Calculations on an isolated sheet of ordered GaTe0.5Se0.5 with DFT-PBEsol yield a lowest zone-center optical phonon frequency (negative if imaginary) of 47.93 cm⁻¹.
Calculations on Ca2ZrTiO6 [I4/m] with DFT-PBEsol yield a lowest zone-center optical phonon frequency (negative if imaginary) of -141.4 cm⁻¹, an average electronic part of the relative permittivity of 5.410, a mean long-wavelength refractive index of 2.326 and a birefringence (ne − no) of 0.026.
With MACE-MPA-0 (machine-learned potential), we obtain for WHf3O8 [C2/m] a lowest zone-center optical phonon frequency (negative if imaginary) of 79.75 cm⁻¹.
With DFT-PBEsol, we obtain for an isolated sheet of BiSbSeTe2 a lowest zone-center optical phonon frequency (negative if imaginary) of 43.51 cm⁻¹.
Calculations on Al4PAs2Sb [Pm] (-2.25% biaxial strain in the (010) plane) with GFN1-xTB (tight binding) yield a lowest zone-center optical phonon frequency (negative if imaginary) of -35.14 cm⁻¹.
With MACE-MPA-0+D3(BJ) (machine-learned potential), we obtain for NaBiZr2O6 [P4/mmm] a lowest zone-center optical phonon frequency (negative if imaginary) of -174.2 cm⁻¹.
Calculations on Pb2Bi2Te5 [P-3m1] with r²SCAN+rVV10 yield a lowest zone-center optical phonon frequency (negative if imaginary) of 23.40 cm⁻¹.
With PBE+D3(BJ), we obtain for In2S3 [R-3m] (+0.75% biaxial strain in the (0001) plane) a lowest zone-center optical phonon frequency (negative if imaginary) of -86.31 cm⁻¹.
Calculations on titanium monosilicide [Cmmm] with PET-OMAD-S (machine-learned potential) yield a lowest zone-center optical phonon frequency (negative if imaginary) of 188.4 cm⁻¹.
Calculations on InAl2P3 [P3m1] with DFT (r2SCAN) yield a lowest zone-center optical phonon frequency (negative if imaginary) of 68.83 cm⁻¹ and an average electronic part of the relative permittivity of 7.946.
Calculations on TiWO4 [Cmmm] with CHGNet 0.3.0 (machine-learned potential) (remark: doubtful: it relaxed to a cell whose proportions differ from the given one's by over 8%) yield a lowest zone-center optical phonon frequency (negative if imaginary) of -262.4 cm⁻¹.
With DFT-PBE, we obtain for GeSi2O6 [C2] (+3% uniaxial strain along [100]) a lowest zone-center optical phonon frequency (negative if imaginary) of 106.2 cm⁻¹.
Calculations on LiNaO [I4/mmm] with DFT-PBE yield a lowest zone-center optical phonon frequency (negative if imaginary) of -121.1 cm⁻¹.
With PET-MAD-S 1.6 (machine-learned potential), we obtain for sodium hexachlorotitanate [Fm-3m] a lowest zone-center optical phonon frequency (negative if imaginary) of -85.58 cm⁻¹.
Calculations on an isolated sheet of niobium ditelluride with CHGNet 0.3.0 (machine-learned potential) yield a lowest zone-center optical phonon frequency (negative if imaginary) of 71.50 cm⁻¹.
With DFT-PBEsol, we obtain for rubidium hexachloroplumbate [Fm-3m] a lowest zone-center optical phonon frequency (negative if imaginary) of -25.21 cm⁻¹.
With PBEsol+D3(BJ)-ATM, we obtain for indium arsenide (+0.75% biaxial strain in the (110) plane) a lowest zone-center optical phonon frequency (negative if imaginary) of 213.8 cm⁻¹.
With PBE+D3(BJ), we obtain for ordered InSe0.5S0.5 [P-6m2] (+2% biaxial strain in the (0001) plane) a lowest zone-center optical phonon frequency (negative if imaginary) of 20.47 cm⁻¹.
With DFT-PBEsol, we obtain for tetragonal barium titanate [P4mm] (at 8 GPa) (remark: doubtful) a lowest zone-center optical phonon frequency (negative if imaginary) of -58.21 cm⁻¹.
With DFT-PBEsol, we obtain for a sheet of MgO a lowest zone-center optical phonon frequency (negative if imaginary) of 215.1 cm⁻¹.
With MACE-MPA-0 (machine-learned potential), we obtain for GaTaCGe [P3m1] a lowest zone-center optical phonon frequency (negative if imaginary) of 31.89 cm⁻¹.
Calculations on InGaSeTe [P-3m1] (+2% biaxial strain in the (0001) plane) with PBE+D3(BJ) yield a lowest zone-center optical phonon frequency (negative if imaginary) of 19.11 cm⁻¹.
Calculations on AuAgTe4 [P2/c] (-0.75% uniaxial strain along [010]) with DFT (r2SCAN) yield a lowest zone-center optical phonon frequency (negative if imaginary) of 43.18 cm⁻¹.
With SevenNet-l3i5 (machine-learned potential), we obtain for IrPdSi2 [P21/m] a lowest zone-center optical phonon frequency (negative if imaginary) of 46.12 cm⁻¹.